crystal; space group; method; calculated density [g cm⁻³]; signed distance to the hull of all other phases (positive above) [meV atom⁻¹]
Zn₂SCl₂; I-4m2, no. 119; r²SCAN+D4; 3.47; 7